DFT results

r2SCAN-D4//ωB97X-D3(BJ) predicts that dissociative ionization of gaseous C2HF5 to CF3⁺ + CHF2 + 2e⁻ by electron impact (parent molecule: pentafluoroethane) has a thermochemical threshold energy at 0 K of 12.84 eV.
PBEsol on HSE06 geometries predicts that S replacing N (S_N) in beta-silicon nitride (charge -2, spin 1/2, on the N site with 3 Si at a mean 1.74 Å, about C1 symmetry, nucleus: S with 2 Si at 2.21 to 2.22 Å, part of the defect, 2.21 Å from the atom with the most spin) (remark: this charge is never the stable one; the isotropic part lacks core polarization) has an isotropic ³³S hyperfine coupling a of 3.10 MHz and an axial ³³S hyperfine coupling b (A∥ = a + 2b) of 13.6 MHz.
HSE gives C replacing O (C_O) in polar orthorhombic hafnium oxide in Pca21 (charge -1, spin 1/2, on the O site with 4 Hf at a mean 2.18 Å, about C1 symmetry, nucleus: O with 4 Hf at 2.14 to 2.25 Å, 2.52 Å from the atom with the most spin) (remark: the electron may be partly the host's own) a net p spin on the atom (in its PAW sphere) of 0.046 electrons.
rev-vdW-DF2//r2SCAN+rVV10 predicts that hexafluoroacetylacetone (enol) adsorbed on amorphous InGaZnO4 with 6.9 OH per nm² (coverage 0.86 per nm², reacted: split into C5HO2F6 (on Ga) and H (on O), 1 O-H bond opened) (remark: not checked against measurements; one small patch, and a learned potential made the glass; the surface is metastable, as it has a lower form; other products may be lower) has a reactive adsorption energy from the gas (negative if exothermic) of -1.53 eV.
HSE gives Ga on Si's site next to interstitial H in zinc-blende SiGe in F-43m (an ordered alloy, in its lowest form at each charge) (remark: not checked against measurements) a lowest principal value of the elastic dipole (positive if it expands the crystal) (charge 0) of 5.8 eV, a middle principal value of the elastic dipole (positive if it expands the crystal) (charge 0) of 6.0 eV and a highest principal value of the elastic dipole (positive if it expands the crystal) (charge 0) of 8.7 eV.
PBE0-D3(BJ)/SMD//B3LYP-D4 with 12 explicit outer waters gives the aqueous equilibrium C2H4N3⁺ ⇌ C2H3N3 + H⁺ (ligand, in any protonation state: 1,2,3-triazole) (remark: the method's mean absolute error on like measurements is 1.6 log units) a pKa at 25 °C of 0.0.
r2SCAN-D4//ωB97X-D3(BJ) gives the gas-phase oxidative addition of CH3OH to Ru(CO)3 to form RuH(CH3O)(CO)3 (remark: the same calculation in ωB97M-V missed its lab check on activation energies) an activation enthalpy at 298 K (from separated reactants, singlet path) of -34.2 kJ/mol.
r2SCAN on HSE06 geometries gives interstitial F in wurtzite GaN in P63mc (charge 0, spin 1/2, about Cs symmetry, nucleus: Ga with 4 N at 1.96 to 1.97 Å, 2.63 Å from the atom with the most spin) (remark: this charge is never the stable one) a quadrupole coupling eQVzz/h of ⁶⁹Ga of 4.28 MHz and a net spin on the atom (in its Voronoi cell) of -0.002 electrons.
one-shot HSE06 on r2SCAN+rVV10 orbitals and geometries predicts that a free-standing (01-11) film of 6 cation layers cut from hexagonal (P-3m1) La2O3 (indexed on a 3.9 × 3.9 × 6.1 Å cell, 2×1 cell, with 3 × (O replaced by NH) on each face per 55 Å² cell) (remark: this method missed its lab check; sensitive to the arrangement of H; the k-mesh can miss a band edge) has an ionisation energy (from the bulk band edge, mean of both faces) of 5.91 eV.
TASK gives oxygen vacancy near the a-Al2O3/a-InGaZnO4 interface (site in the amorphous InGaZnO4 film, 2.4 Å off interface 1, bonds to 2 gallium and 1 zinc) (remark: one site in one model; a metastable level in HSE06; the glass itself may hold the carrier; a nearby site is lower; a lower state of another sort isn't counted; not converged with the cell's size; a lower structure may be missing; the same calculation in HSE06 missed its lab check) a transition level above valence band of amorphous InGaZnO4 (+2/+1) of 2.25 eV.
RPBE on rescaled r2SCAN geometries gives a freestanding 0.94 nm thick membrane with (110) surface orientation, made of rhodium in Fm-3m (7-layer slab) (remark: functionals differ widely on its moments) a largest atomic magnetic moment of 0.00 μB.
LAK gives substitutional N_O in the Ti3AlC(001)-electrode/a-HfO2/Ti3AlC(001)-electrode stack (1.6 Å from the terminating plane of the electrode at interface 1, local bonding 1 Al + 2 Hf, density per area 7.2×10¹³ cm⁻²) (remark: one site in one model) a number of Bader electrons that the electrode gains from the defect of -0.41 and a Bader charge of the N atom of -2.00 e.
PBEsol on r2SCAN geometries predicts that Mo_i in amorphous La2O3 (total charge +5, EF halfway between the band edges, sample mean over cells with the metal at each cell's lowest-energy site) (remark: not checked against measurements; a learned potential made the glass; the glass settled further in some cells; this method may prefer other sites) has a solution energy (against bulk Mo) of 0.29 eV and a solution energy (against a free Mo atom) of -6.83 eV.
DD-r2SCAN gives the B-vacancy pair (B_Si–v_O) in low quartz (silica) (spin magnetic moments of 1 and 0 μB in charge states 0 and -1, respectively) (remark: the pair isn't bound at some charges; such values missed their lab check) a vertical emission energy if radiative (electron capture at charge 0) of 1.49 eV, a vertical photoionization energy (electron release from charge -1) of 6.64 eV, a vertical emission energy if radiative (hole capture at charge -1) of 3.94 eV and a vertical photoionization energy (hole release from charge 0) of 9.09 eV.
ωB97M(2)//PBE0-D3(BJ) gives gaseous [FeI2]2 (remark: a ground state's spin is unsure) an energy of the nonet relative to the singlet of 15.5 kJ/mol.
binary-encounter-Bethe (BEB) theory on Hartree-Fock orbitals with an ωB97M-V threshold predicts that gaseous SiH2 (name: silylene) has a peak total electron-impact ionization cross section of 4.90 Å².